Measurements on SrO (Fm-3m) at ambient pressure find an electron mass of 0.77 m_e (polaron, Hall mobility). With HSE06, we obtain for CsCl-type SrO (20 GPa) an electron band mass of 0.45 mₑ.

With GGA-PBEsol, we obtain for arsenopyrite-type RhSb2 (ε_[100] = +1.2%, uniaxial) a strain energy per atom of 1.339 meV per atom and a stress along the uniaxial loading direction (positive for tension) of 1.793 GPa.

With GGA-PBEsol, we obtain for ScZrNi4Al2 (P-6m2, #187) a C33 of 208.2 GPa, a C44 of 52.90 GPa, a Poisson's ratio (Voigt–Reuss–Hill average) of 0.332, a longitudinal acoustic velocity (polycrystalline average) of 5.940 km/s, a transverse sound velocity vt of the polycrystalline aggregate of 2.982 km/s and a Debye temperature derived from elastic moduli of 411.2 K.

With r²SCAN, we obtain for TaGeSb (P4/nmm, #129) a density of electronic states g(E) within roughly 0.2 eV on either side of the Fermi level of 0.272 states/eV per atom.

With SCAN, we obtain for BaPbCl4 (P4/mmm, #123) a hole effective mass (harmonic mean over directions) of 1.490 mₑ.

With LDA, we obtain for SrTe3 (P-421m, #113) (0.5 GPa) a computed direct gap Eg,dir of 0.813 eV.

Calculations on PbHfSiO5 (C2/c, #15) (+1.5% (100) biaxial strain, out-of-plane dimension fixed) with HSE06 yield a computed bandgap energy of 4.7 eV.

Calculations on FeRu7 (Fm-3m, #225) with MACE-MPA-0 (machine-learned potential) yield a bulk modulus B of 283 GPa.